- Y10Mg11In12O44 (space group P-1, triclinic): r2SCAN calculated least direct gap 2.84 eV
- Tl8Si3Te3Se7 (space group P1, triclinic): HSE06+D3 calculated least direct gap 1.42 eV, density 7.10 g/cm³, energy above competing phases 35 meV/atom
- CdGa2Se2S2 (space group P21): HSE06+D3 calculated least direct gap 2.88 eV, density 4.82 g/cm³, energy above competing phases 5 meV/atom
- Rb2PtAs2 (space group Cmcm, orthorhombic): HSE06 calculated least direct gap 1.29 eV
- Li3CdTaO5 (space group P-1, triclinic): HSE06 calculated least direct gap 5.13 eV
- Cd2SnF6 (space group P-31m, trigonal): HSE06 calculated least direct gap 3.89 eV
- B2AsP (space group Pna21): HSE06 calculated least direct gap 1.82 eV
- CuTaTc2S4 (space group P-1): r2SCAN calculated least direct gap 0.85 eV